crystal; case; theory; remark; vacuum-referenced highest occupied eigenvalue of the slab prior to the step [eV]; slab LUMO energy vs. vacuum before the reaction step [eV]
AlN(0001), with OH on three in four of the top Al atoms and H2O on the rest; etch step *Al + *OH + HCl(g) → *Al-Cl + H2O(g) (HCl turning OH into H2O), 1.00 nm² cell; r2SCAN+rVV10; "one edge is a state of the slab's back; the polar slab has an unscreened field; the surface is metastable, as it has a lower form"; -6.93; -3.46